According to rev-vdW-DF2//r²SCAN+rVV10, the reaction OH* + imidazole → N2C3H3* + H2O on amorphous SiO2 with 4.1 OH per nm² (1.45 nm² cell) (remark: not checked against measurements; one patch of a glass that a learned potential made; the reference surface relaxed to a lower form; the slab has a lower form) has an energy change of reaction from isolated reactants to adsorbed products of 0.52 eV, a reaction energy from the separated reactants to the separated products of 0.75 eV, a reaction energy from the separated reactants to the separated products, with the surface annealed of 0.51 eV and a reaction energy for desorption of the gaseous product of 0.23 eV. At the RPBE//rev-vdW-DF2 level, the reaction CH2CHCH2* → CH2CCH2* + H* on Si-terminated NiSi2(111) (remark: not checked against measurements) shows a reaction energy with each species adsorbed separately of 0.29 eV. At the RPBE//r²SCAN+rVV10 level, the reaction Si(nPr)(OMe)3 → C6H15O3Si* + H* (by C-H scission; Si(nPr)(OMe)3 = trimethoxy(propyl)silane) on bare tungsten(110) (1.13 nm² cell) (remark: not checked against measurements; other bonds change too) shows an annealed-surface reaction energy, separated reactants to adsorbed products of -0.71 eV. At the rev-vdW-DF2 level, the bond scission of adsorbed CH2CHCHCH2O that gives CH2CHCHCHO* and H* on rhodium (111) (remark: not checked against measurements) shows a reaction energy with each species adsorbed separately of -0.56 eV.